Crystal & System & Theory & Remark & 0 K thermochemical threshold energy [eV] \\
\hline
gas-phase dissociative ionization e⁻ + SnMeF → SnF + CH3⁺ + 2 e⁻ & - & r²SCAN-D4//ωB97X-D3(BJ) & not checked against measurements & 12.39 \\
Cl⁺ fragment ion production via e⁻ + ZrH$_{2}$Cl → ZrH$_{2}$ + Cl⁺ + 2e⁻ in the gas phase & - & B2GP-PLYP-D3(BJ)//ωB97X-D3(BJ) & not checked against measurements; a structure keeps a stray imaginary mode & 18.28 \\
gas-phase dissociative electron attachment e⁻ + BCl2(OMe) → BCl(OMe) + Cl⁻ & - & PBE0-D3(BJ)//ωB97X-D3(BJ) & not checked against measurements & 1.55 \\
Cl⁺ fragment ion production via e⁻ + YCl$_{3}$(C$_{2}$H$_{4}$) → YCl$_{2}$(C$_{2}$H$_{4}$) + Cl⁺ + 2e⁻ in the gas phase & - & PBE0-D3(BJ)//ωB97X-D3(BJ) & not checked against measurements & 17.60 \\
the gas-phase dissociative electron attachment e⁻ + Zr(OEt) → Zr⁻ + OEt & - & PBE0-D3(BJ)//ωB97X-D3(BJ) & not checked against measurements; an atom's spin-orbit lowering may be too small; a structure keeps a stray imaginary mode & 4.09 \\
ion-pair production in the gas phase (e + GeH$_{3}$Br → GeH$_{3}$⁺ + Br⁻ + e) & - & B2GP-PLYP-D3(BJ)//ωB97X-D3(BJ) & not checked against measurements & 8.16 \\
the gas-phase ion-pair formation e⁻ + Al2Cl6 → AlCl3⁺ + AlCl3⁻ + e⁻ & - & CCSD(T)//ωB97X-D3(BJ) & not checked against measurements & 11.52 \\
TaCl$_{5}$⁻/TaCl$_{5}$(py) DEA channel (gas phase, intact pyridine as the neutral fragment) & py: pyridine & ωB97M-V//ωB97X-D3(BJ) & not checked against measurements & -1.43 \\